Computed values

## monoclinic HfO2, complex formed by substitutional Sr on the Hf site and a vacancy on the O sublattice, +1 charge state, spin-1/2, at the O site with 3 Hf neighbors at an average distance of 2.08 Å, near-C1 symmetry
HSE06 results
remark: this charge is never the stable one
total hafnium spin population: -0.04 electrons
total oxygen spin population: 1.02 electrons
total strontium spin population: 0.01 electrons